compound  space group  case  theory  remark  e²qQ/h for ¹⁷O [MHz]  net spin within the atom's Voronoi cell [electrons]
monoclinic HfO2  P21/c, no. 14  hydrogen–silicon defect pair (H_i–Si_Hf), charge 0, spin 1/2, about C1 symmetry, nucleus: O with 1 Si at 1.64 Å and 2 Hf at 2.11 to 2.21 Å, 1.64 Å from the atom with the most spin  r2SCAN on HSE06 geometries  this charge is never the stable one  -3.03  0.048